DFT results

Task: estimate the HSE06 result for Ga vacancy near the interface of coherently strained Al0.5Ga0.5N on GaN(0001) (4.1 Å into the Al0.5Ga0.5N from interface 1, the Ga face, (0001), of GaN against Al0.5Ga0.5N, at a site bonded to 4 N) (remark: one site in one model; the defect moves or rebonds away from this site; this method missed its lab check).
Answer: isotropic N-14 hyperfine coupling of the atom with the most spin (charge state +2) 54.1 MHz

Task: estimate the HSE06 result for an O vacancy with 2 N in place of 2 O beside it near the interface of amorphous SiO2 on amorphous InGaZnO4 (0.3 Å into the amorphous SiO2 from interface 1) (remark: one site in one model; involves a charge at which two N have bonded as N2 or its anion; the defect moves or rebonds away from this site; this method missed its lab check).
Answer: isotropic N-14 hyperfine coupling of the atom with the most spin (charge state +3) 26.7 MHz